DFT results

compound, case, functional, remark, "CH3-radical binding energy (bound if >0), q = 0 before and after binding [eV]", binding energy (positive if bound) relative to a free CH3 radical (Fermi level at the VBM of 4H-SiC) [eV], binding energy (positive if bound) relative to a free CH3 radical (Fermi level at mid-gap of 4H-SiC) [eV], binding energy (positive if bound) relative to a free CH3 radical (Fermi level at the CBM of 4H-SiC) [eV]
three-Si-backbonded C dangling bond plus CH3 near the interface between SiO2 and the polar faces of 4H-SiC, 0.9 Å into the 4H-SiC from its (000-1) carbon-face interface with SiO2 (interface 2), HISS, "one site in one model; the site was built around H, so may be tight; a lower structure may be missing; its depth differs with its charge; not checked against measurements", 2.38, 2.38, 2.38, 0.97